Mo₄Ta₃Ti₂ (I4/mmm), (1 0 5) facet | LDA | work function 4.4 eV
Sc3C2 (R-3m), (0001) surface | r²SCAN+D4 | surface energy γ 0.8 J/m^2
CoCaOS (P6₃mc) | r²SCAN+U | density 3.58 g/cm³
Ti₁₅Cu₈SiO₄₀ (P1) | HSE06 | computed VBM–CBM gap 3.4 eV
Fe2Co5Ni5 (C2/m) | r²SCAN | compression modulus 209 GPa
Ni₇GeAs₂ (Pnma) | r²SCAN | computed VBM–CBM gap 0.0 eV
NiLaB₃O₇ (Cmme), neutral O monovacancy | r²SCAN | vacancy-induced change in total magnetic moment 0.00 Bohr magnetons
Bi₂O₂Se (I4/mmm), (1 1 2) facet | r²SCAN+rVV10 | surface energy γ 0.7 J/m^2
Zr3GeN2 (P63/mmc), (10-10) surface | RPBE | DFT-RPBE adsorption energy E_ad of molecularly adsorbed N₂ -0.42 eV
Cu₇Y₂ (R3̄m) | r²SCAN | formation energy of the most stable exchange antisite pair 1.39 eV
LaBiO3 (R3c) | r²SCAN | density 7.68 g/cm³ | energy relative to the most stable decomposition products 83 meV atom⁻¹ | atomisation energy per atom 5.40 eV per atom
Pd₅Ta (C2/m) | r²SCAN | volume per atom 15 Å^3/atom
AlCaSr₂O₄F (Fmmm), (0 1 1) facet | r²SCAN | surface energy γ 1.1 J/m^2
Cs₂WO₈ (P2₁/c), (0 1 0) facet | r²SCAN+rVV10 (remark: about 0.6 eV less on a face of like energy) | EA (semi-local DFT) 2.54 eV | semilocal ionization energy 5.42 eV
HfSr₂Li₂Se₅ (C2/m) | r²SCAN | compression modulus 43 GPa
Lu2Ni2Ga (Immm) | PBEsol | volume per atom 17 Å^3/atom